{"formula": "Ba4In2P", "sg": "I4/mmm, no. 139", "xc": "r2SCAN meta-GGA", "volume-normalised absorption cross-section of a small spherical particle in water over 400–700 nm [μm²/μm³]": 22, "volume-normalised absorption cross-section of a small spherical particle in water over 700–1350 nm [μm²/μm³]": 11}
{"formula": "Y3MoB7", "sg": "Cmcm", "xc": "r2SCAN meta-GGA", "volume-normalised absorption cross-section of a small spherical particle in water over 400–700 nm [μm²/μm³]": 13, "volume-normalised absorption cross-section of a small spherical particle in water over 700–1350 nm [μm²/μm³]": 6.3}
{"formula": "HfTiInC", "sg": "P-3m1, no. 164", "xc": "r2SCAN meta-GGA", "volume-normalised absorption cross-section of a small spherical particle in water over 400–700 nm [μm²/μm³]": 15, "volume-normalised absorption cross-section of a small spherical particle in water over 700–1350 nm [μm²/μm³]": 5.2}
{"formula": "Y6Ni2Bi", "sg": "Immm", "xc": "r2SCAN meta-GGA", "volume-normalised absorption cross-section of a small spherical particle in water over 400–700 nm [μm²/μm³]": 18, "volume-normalised absorption cross-section of a small spherical particle in water over 700–1350 nm [μm²/μm³]": 6.5}
{"formula": "SbTe", "sg": "Imm2, no. 44", "xc": "r2SCAN+rVV10", "volume-normalised absorption cross-section of a small spherical particle in water over 400–700 nm [μm²/μm³]": 9.4, "volume-normalised absorption cross-section of a small spherical particle in water over 700–1350 nm [μm²/μm³]": 2.3}
{"formula": "Au10Zn6Ga", "sg": "P-31m, no. 162", "xc": "r2SCAN meta-GGA", "volume-normalised absorption cross-section of a small spherical particle in water over 400–700 nm [μm²/μm³]": 17, "volume-normalised absorption cross-section of a small spherical particle in water over 700–1350 nm [μm²/μm³]": 2.2}
{"formula": "Ti4Rh4Pt5", "sg": "I4/m, no. 87", "xc": "r2SCAN meta-GGA", "volume-normalised absorption cross-section of a small spherical particle in water over 400–700 nm [μm²/μm³]": 8.1, "volume-normalised absorption cross-section of a small spherical particle in water over 700–1350 nm [μm²/μm³]": 3.3}
{"formula": "Ti4ZnAlO2", "sg": "P-6m2, no. 187", "xc": "r2SCAN meta-GGA", "volume-normalised absorption cross-section of a small spherical particle in water over 400–700 nm [μm²/μm³]": 18, "volume-normalised absorption cross-section of a small spherical particle in water over 700–1350 nm [μm²/μm³]": 4.6}